First-principles data

| Formula | Space group | Theory | Result |
|---|---|---|---|
| BaSbF | P21/m | r²SCAN+rVV10 | B0 44 GPa |
| Ti2NbFe3 | P4/mmm | DFT-r2SCAN | occupation n_3d per Ti atom 2.9; mean energy of the filled titanium 3d states measured from the Fermi level -1.95 eV; occupation n_4d per Nb atom 4.3; mean energy of the filled niobium 4d states measured from the Fermi level -2.70 eV; occupation n_3d per Fe atom 6.8; mean energy of the filled iron 3d states measured from the Fermi level -2.14 eV |
| LaCuAu4Ga2 | R-3m | DFT-r2SCAN | V/N 19.1 Å³/atom |
| Ca2PbSnTe4 | P4/mmm | r²SCAN+rVV10 | occupation n_6s per Pb atom 1.9; DOS-weighted average of E − E_VBM over occupied Pb 6s states -8.10 eV; occupation n_6p per Pb atom 1.9; occupation n_5s per Sn atom 1.9; DOS-weighted average of E − E_VBM over occupied Sn 5s states -6.26 eV; occupation n_5p per Sn atom 1.9 |
| CsRhP2S7 | C2 | r²SCAN+rVV10 | mean Bader effective charge QB of Cs 0.85 e; mean Bader effective charge QB of Rh 0.64 e; mean Bader effective charge QB of P 1.54 e; mean Bader effective charge QB of S -0.65 e |
| α-Li2Te2O5 | - | r²SCAN+rVV10 shifted to the HSE06 gap | principal refractive index at 589 nm (axis close to the bc-plane normal) 1.94; refractive index nb at 589 nm 2.01; principal refractive index at 589 nm (axis inclined 3° to c) 2.15 |
| TlBi3F10 | Fm-3m | r²SCAN shifted to the HSE06 gap | static refractive index n(0) 1.82; optical permittivity ε_opt 3.32; n(589 nm) 1.85; Abbe no. 36; threshold energy for direct absorption of 1 per micrometer 5.83 eV; theoretical onset–gap separation (E_onset − E_gap) 0.07 eV |
| ErCrTeO6 | P-31c | r²SCAN+U | in-plane (ab) electron effective mass 0.80 m_0; electron effective mass along the c axis 1.0 m_0 |